Calculations on Bi1 Ge1 Na1 Te3 in P3m1 with r2SCAN+rVV10 yield a mass density of 6.25 g/cm3, a ΔE vs. competing phases of 32 meV per atom and an E<sub>coh</sub> of 2.96 eV/atom.
With r2SCAN, we obtain for Al4 Fe5 Ga1 in Pmmm a mass density of 6.03 g/cm3, a ΔE vs. competing phases of 38 meV per atom, an E<sub>coh</sub> of 4.24 eV/atom and a density of states at the Fermi energy of 0.21 per eV per atom.
With r2SCAN+rVV10, we obtain for Cd3 Se1 Te2 in I-4m2 a mass density of 5.73 g/cm3 and an E<sub>coh</sub> of 2.53 eV/atom.
With r2SCAN, we obtain for Ge2 Hf1 Mn1 in Pbam a mass density of 9.82 g/cm3, a ΔE vs. competing phases of 11 meV per atom, an E<sub>coh</sub> of 4.80 eV/atom and a density of states at the Fermi energy of 0.38 per eV per atom.
With r2SCAN, we obtain for Ca3 F2 O12 Ta4 in R-3m a mass density of 6.30 g/cm3, a ΔE vs. competing phases of 21 meV per atom and an E<sub>coh</sub> of 6.93 eV/atom.
Calculations on C2 Cr4 Ga1 Os1 in Pmmn (NM calculation) with r2SCAN yield a mass density of 9.45 g/cm3, an E<sub>coh</sub> of 4.92 eV/atom and a density of states at the Fermi energy of 0.734 per eV per atom.
Calculations on Cu2 Ge1 Hg1 S2 Se2 in C2 with r2SCAN yield a mass density of 6.01 g/cm3, a ΔE vs. competing phases of 19 meV per atom and an E<sub>coh</sub> of 3.22 eV/atom.
With r2SCAN, we obtain for Be1 N16 Ni32 in I4/mmm (NM calculation) a mass density of 7.73 g/cm3, an E<sub>coh</sub> of 4.56 eV/atom and a density of states at the Fermi energy of 0.732 per eV per atom.